First-principles data

Task: estimate the HSE06 result for O vacancy with added S near the amorphous SiO2/amorphous InGaZnO4 interface (model 2) (depth in a-InGaZnO4 = 1.3 Å, relative to interface 2) (remark: one site in one model; a metastable level; the glass itself may hold the carrier; includes a wider rearrangement of the stack; an unsure charge correction; its depth differs with its charge; this method missed its lab check).
Answer: thermodynamic charge-state transition energy (+4/+3) measured from the valence band top of amorphous InGaZnO4 2.61 eV

Task: estimate the TASK result for N substituting for O near the a-Al2O3/a-InGaZnO4 interface (depth in a-InGaZnO4 = 2.7 Å, relative to interface 2) (remark: one site in one model; includes a wider rearrangement of the stack; an unsure charge correction; the same calculation in HSE06 missed its lab check).
Answer: thermodynamic charge-state transition energy (+3/+2) measured from the valence band top of amorphous InGaZnO4 1.13 eV

Task: estimate the HISS result for interstitial H near the interface of amorphous HfO2 on amorphous InGaZnO4 (5.8 Å into the amorphous InGaZnO4 from interface 1, bonded to 1 O at charge +1, bonded to 1 Ga + 1 In + 1 Zn at charge -1) (remark: one site in one model; one charge is only metastable; the glass itself may hold the carrier; the same calculation in HSE06 missed its lab check).
Answer: thermodynamic charge-state transition energy (+1/-1) measured from the valence band top of amorphous InGaZnO4 4.02 eV